Simulation summary

When ZnTaN₂ in R3m is calculated with r2SCAN meta-GGA, the ΔHf is -0.83 eV per atom.
We ran r2SCAN meta-GGA on Hf₃O₄H₄ in Pmmn and found that its bulk modulus K is 165 GPa.